Cs4IrRhBr10 (I4/mmm)
functional: PBEsol
net magnetic moment μ: 0.1 μB/atom

BaMnP (P4/nmm)
functional: MS1
net magnetic moment μ: 0.6 μB/atom

PaCl4 (I41/amd), (001) surface, 7.5 Å film
functional: PBEsol
net magnetic moment μ: 0.2 μB/atom

ZnCuSn2O6 (R3)
functional: r2SCAN
net magnetic moment μ: 0.1 μB/atom

Pt3Ni7 (C2/m)
functional: PBEsol
net magnetic moment μ: 0.6 μB/atom

Fe2Ir (C2/m), (100) surface, 8.3 Å film
functional: HISS
net magnetic moment μ: 2.5 μB/atom

VOF (P41212), (001) surface, 12.1 Å film
functional: HSE06
net magnetic moment μ: 0.7 μB/atom

MnNi2Zn (I4/mmm)
functional: HLE17
net magnetic moment μ: 1.1 μB/atom

Mn9SiGe2 (P-3m1)
functional: PBEsol+SOC
net magnetic moment μ: 1.7 μB/atom

CrIr2Rh (Ama2), (010) surface plane, 9.3 Å thin film
functional: MS-B86bl
net magnetic moment μ: 0.4 μB/atom

Pb2CrReO6 (Fm-3m)
functional: r2SCAN
remark: doubtful
net magnetic moment μ: 0.1 μB/atom

Ti5TaCo4 (P4/mmm), (110) surface plane, 4.2 Å thin film
functional: PBEsol
net magnetic moment μ: 0.0 μB/atom

FeCo3 (I4/mmm), (100) surface plane, 8.7 Å thin film
functional: PBEsol
net magnetic moment μ: 1.9 μB/atom

Ru2Co3, (100) film, about 11 Å thick ({211} on the underlying cubic axes)
functional: PBEsol
remark: doubtful
net magnetic moment μ: 0.5 μB/atom

Mn4Fe2Pt2PdNi (I4mm)
functional: r2SCAN
net magnetic moment μ: 2.4 μB/atom

MgFe4Rh5 (P4/mmm), (110) surface plane, 8.4 Å thin film
functional: r2SCAN
net magnetic moment μ: 1.8 μB/atom

Fe7Co (I4/mmm)
functional: HSE06
net magnetic moment μ: 2.7 μB/atom

CrPdAg2 (P4/mmm)
functional: HSE06
net magnetic moment μ: 1.2 μB/atom

Fe3Co3Pt2Ni2 (P4mm), (110) surface plane, 7.9 Å thin film
functional: PBEsol
net magnetic moment μ: 1.5 μB/atom

iron (Fe), film, in (0001) orientation,, ~8 Å thick
functional: r2SCAN
net magnetic moment μ: 2.7 μB/atom

CrNiN2 (I-42d), (110) surface plane, 4.5 Å thin film
functional: r2SCAN
remark: doubtful
net magnetic moment μ: 0.1 μB/atom

Mn2Ga2Se5 (P-3m1), sheet, 2 layers
functional: r2SCAN
remark: not the ground state
net magnetic moment μ: 1.1 μB/atom

rock-salt neptunium arsenide, (001) surface plane, 14.3 Å thin film
functional: LDA
net magnetic moment μ: 1.9 μB/atom

Ru2Co4PtGeSi4 (I4mm)
functional: TASK
net magnetic moment μ: 0.3 μB/atom

CoAg2Ni6Cu6 (Fmm2)
functional: r2SCAN
net magnetic moment μ: 0.4 μB/atom

VSiSb (P4/nmm), (100) surface, 5.3 Å film
functional: r2SCAN
net magnetic moment μ: 0.4 μB/atom

MgScTi4Co6 (I4/mmm)
functional: r2SCAN
net magnetic moment μ: 0.3 μB/atom

Mn2Co4Au2N (I4/mmm)
functional: optB88-vdW
net magnetic moment μ: 1.2 μB/atom

Mn2FeAs (F-43m), (110) surface, 6.0 Å film
functional: HSE06
net magnetic moment μ: 2.5 μB/atom

Fe4Pt3CuNi (Cm)
functional: PBEsol
net magnetic moment μ: 1.4 μB/atom

Co2PtPd (P4/nmm), (100) surface plane, 8.0 Å thin film
functional: PBEsol
net magnetic moment μ: 1.1 μB/atom

Sr2CoTcO6 (I4/m), (100) surface plane, 5.5 Å thin film
functional: r2SCAN
remark: not the ground state
net magnetic moment μ: 0.2 μB/atom